Computed values

formula  space group  functional  remark  magnetization M [μ_B/atom]
KNaGa2Sb8  Pmn21  r2SCAN+rVV10  -  0.00
Li3 N2 Y1  Ia-3  r2SCAN  -  0.00
Nb2PbC  P63/mmc  r2SCAN  -  0.00
Pb4 S7  C2  optB86b-vdW  -  0.00
Bi1 In7 Sb2 Te6  P3m1  HSE06  -  0.00
Ni1 Sb3  Im-3  r2SCAN  -  0.00
CoSb2-type rhodium diphosphide  -  r2SCAN  -  0.00
Fe5TiO9  Cc  r2SCAN  -  0.00
CuMgF4  C2/m  r2SCAN+U  -  0.00
O3 Tc1 Zn1  Pca2₁  r2SCAN  -  0.00
Al1 B4 Co1  Cmmm  r2SCAN  the magnetic order is undecided  0.00
Ag3 In14 Rh12  P-3m1  r2SCAN  -  0.00
Co2 Cu1  Immm  r2SCAN  -  1.23
Ca1 Co2 Ni1 O6  Pnma  r2SCAN+rVV10  -  0.00
Mg1 Ni1 O7 P2  P1  r2SCAN+U  the magnetic order is undecided  0.04
AgMgBeAlTe4  I-4  HSE06  -  0.00
AgCdGa6Te10  C2  r2SCAN+rVV10  -  0.00
B6 Li2 Sc1 Ti1  P2/m  r2SCAN  -  0.00
Ti₃Al (trititanium aluminide)  P6₃/mmc  r2SCAN  -  0.00
C1 N2 Na7  P4/mmm  r2SCAN  -  0.00
N2 Sc1 Zr1  R-3m  PBEsol  -  0.00
Al1 B2 O6 V1  R-3  r2SCAN+U  the magnetic order is undecided  0.20
tetragonal tin(II) oxide  -  r2SCAN  -  0.00
ordered Hg₀.₅Zn₀.₅I₂  I4₁cd  r2SCAN  -  0.00